{"formula": "ordered Ge₁.₅Si₁.₅N₄", "sg": "Pm", "case": "Sb on the Si site (site 3 of 3), 1 in 6", "xc": "PBE", "remark": "doubtful", "total spin moment per cell [μB]": 0.499, "maximum spin magnetic moment on a single atom [μB]": 0.110}
{"formula": "Ag₃PS₃", "sg": "R3c", "xc": "PBEsol", "theoretical VBM–CBM gap [eV]": 0.98}
{"formula": "cubic Laves phase PrMg₂", "case": "neutral antisite Mg on the Pr sublattice, 24-atom cell", "xc": "r2SCAN", "remark": "doubtful", "DOS within ~0.4 eV of E_F [states/eV per atom]": 1.362, "DOS spin polarization near E_F [%]": 47.40, "total spin moment per cell [μB]": 18.58}
{"formula": "GaLiTe₂(112̄0)", "sg": "R3m", "case": "19.8 Å film", "xc": "PBE", "average nearest-neighbor distance [Å]": 2.607, "extent of the slab's atomic coordinates along the surface normal [Å]": 19.04, "smallest interatomic separation [Å]": 2.491}
{"formula": "MoP", "sg": "P-6m2", "case": "(11-20) surface, 4.8 Å film", "xc": "PET-OMAD-S (machine-learned potential)", "surface energy per unit area [J/m²]": 2.48}
{"formula": "pyrite-type RuS2", "sg": "Pa-3", "case": "(001) surface, 8.4 Å film", "xc": "HSE06", "VBM depth below vacuum [eV]": 5.68}
{"formula": "WSeTe", "sg": "P-3m1", "xc": "HSE06@PBE", "theoretical minimum vertical band gap [eV]": 1.939}
{"formula": "CoMoSi", "sg": "F4̄3m", "xc": "SevenNet-0 (machine-learned potential)", "v_L (polycrystal) [km s⁻¹]": 5.483, "isotropic aggregate V_S [km s⁻¹]": 1.851, "θ_D^el [K]": 259.6}
{"formula": "PtTiSi(110)", "sg": "F4̄3m", "case": "10.4 Å film", "xc": "PBE", "electron affinity [eV]": 4.05}
{"formula": "NaCl-type LiBr(001)", "case": "16.2 Å film", "xc": "revPBE+D3(BJ)", "electron affinity [eV]": 1.48}
{"formula": "ordered Mo₀.₂₅W₀.₇₅O₂", "sg": "P6̄m2", "xc": "PET-OMAD-S+D3(BJ) (machine-learned potential)", "Voigt–Reuss–Hill shear modulus [GPa]": 59.38, "VRH Young's modulus [GPa]": 149.2, "largest normal-mode wavenumber at the simulation cell's Brillouin-zone center [1/cm]": 711.9}
{"formula": "TaScO₄(100)", "sg": "I4̄m2", "case": "3.9 Å film", "xc": "LAK", "VBM depth below vacuum [eV]": 7.69}